DFT results

## reaction Al(CH₃)₃* → Al(CH₃)₂* + CH₃* on Al/Sc-terminated Al₃Sc(111) precovered with 8.6 Cl per nm², surface cell area 1.16 nm²
harmonic transition-state theory on rev-vdW-DF2 results
remark: this method missed its lab check on clean surfaces' barriers; the layer rearranges into a higher form than its reference, and a lower one may exist
log10 of the backward rate constant in s⁻¹ (300 °C, per site at unit coverages): -1.6

## the reaction N2* → 2 N* on Ru(10-15) precovered with 8.9 NH per nm², 1.35 nm² cell
harmonic transition-state theory on rev-vdW-DF2 results
remark: this method missed its lab check on clean surfaces' barriers; the layer rearranges into a higher form than its reference, and a lower one may exist; the barrier may be too high, as the path starts above the reactants' lowest state
log10 of the backward rate constant in s⁻¹ (300 °C, per site at unit coverages): 3.7

## SiHI₃* → SiI₃* + H* elementary reaction on Si-terminated ZrSi₂ ((021) facet, axes c < a < b)
harmonic transition-state theory on RPBE//rev-vdW-DF2 results
remark: the path may rise further; only an estimate, as no saddle converged
log10 of the backward rate constant in s⁻¹ (300 °C, per site at unit coverages): 1.5
log10 of the reaction probability per collision from the gas (300 °C): -10.3

## reaction Al(CH3)2(Cp)* → Al(CH3)2* + (Cp)* on Al-terminated Ni2Al3(10-11)
harmonic transition-state theory on rev-vdW-DF2 results
remark: this method missed its lab check on barriers
log10 of the backward rate constant in s⁻¹ (300 °C, per site at unit coverages): 8.5
log10 of the reaction probability per collision from the gas (300 °C): 0.0

## the reaction RhO(MeCp)* → Rh(MeCp)* + O* on Rh(100)
harmonic transition-state theory on r²SCAN+rVV10//rev-vdW-DF2 results
remark: the same calculation in rev-vdW-DF2 missed its lab check on barriers; a ligand is bound by another atom than usual; an adsorbate's ring lies on the surface, and has nearly left its metal
log10 of the backward rate constant in s⁻¹ (300 °C, per site at unit coverages): 6.9

## surface reaction cyclo[CH(SiH₃)CHCHCHCH]* → (Cp)* + SiH₃* over Ni/Si-terminated NiSi(010), axis setting b < a < c
harmonic transition-state theory on rev-vdW-DF2 results
remark: this method missed its lab check on barriers; a pose with a barely broken bond is lower
log10 of the backward rate constant in s⁻¹ (300 °C, per site at unit coverages): 1.7

## elementary step *Si₂H₆ → 2 *SiH₃ on Mo(110) in the presence of 1.7 preadsorbed (CH₃)₃CN species per nm², surface cell area 1.75 nm²
harmonic transition-state theory on r²SCAN+rVV10//rev-vdW-DF2 results
remark: the same calculation in rev-vdW-DF2 missed its lab check on clean surfaces' barriers; an adsorbed state may be short-lived; the path may rise further; only an estimate, as no saddle converged; further bonds break past the saddle
log10 of the backward rate constant in s⁻¹ (300 °C, per site at unit coverages): -31.7

## dissociation of adsorbed Si₃H₈ into adsorbed SiH₃SiHSiH₃ and H on the Si-terminated C54-TiSi₂(111) surface precovered with 3.7 N(CH₃)₂/nm², surface cell area 1.36 nm²
harmonic transition-state theory on r²SCAN+rVV10//rev-vdW-DF2 results
remark: the same calculation in rev-vdW-DF2 missed its lab check on clean surfaces' barriers; the surface itself rearranges; the layer rearranges into a higher form than its reference, and a lower one may exist
log10 of the backward rate constant in s⁻¹ (300 °C, per site at unit coverages): 8.0

## loss of SiI₃ from adsorbed cyclo[CH(SiI₃)CHCHCHCH] to give Cp(ads) and SiI₃(ads) on hexagonal MoSi₂(10-11) terminated by silicon
harmonic transition-state theory on rev-vdW-DF2 results
remark: this method missed its lab check on barriers; the surface itself rearranges; an adsorbate has partly split
log10 of the backward rate constant in s⁻¹ (300 °C, per site at unit coverages): -1.5

## reaction Ir(cod)(Cp)* + O* → Ir(cyclo[CCHCHCHCH])(cod)* + OH* on Ir(100), cod: 1,5-cyclooctadiene
harmonic transition-state theory on r²SCAN+rVV10//rev-vdW-DF2 results
remark: the same calculation in rev-vdW-DF2 missed its lab check on barriers; an adsorbate's ring lies on the surface, and has nearly left its metal
log10 of the backward rate constant in s⁻¹ (300 °C, per site at unit coverages): -24.5

## adsorbed Si₃H₈ splitting into adsorbed SiH₃SiH₂ and SiH₃ on Co/Si-terminated CoSi(100) predosed with 0.6 iPr-dad per nm², 1.56 nm² cell, iPr-dad: 1,4-diisopropyl-1,4-diazabutadiene
harmonic transition-state theory on r²SCAN+rVV10//rev-vdW-DF2 results
remark: the same calculation in rev-vdW-DF2 missed its lab check on clean surfaces' barriers; the energy of spin polarization is rev-vdW-DF2's; the slab's lower magnetic state isn't used
log10 of the backward rate constant in s⁻¹ (300 °C, per site at unit coverages): 2.7

## reaction HfCp2Cl2* + H* → HfCpCl2* + CpH* on Hf/N-terminated HfN(100)
harmonic transition-state theory on r²SCAN+rVV10//rev-vdW-DF2 results
remark: the same calculation in rev-vdW-DF2 missed its lab check on barriers; only an estimate, as no saddle converged
log10 of the backward rate constant in s⁻¹ (300 °C, per site at unit coverages): -5.5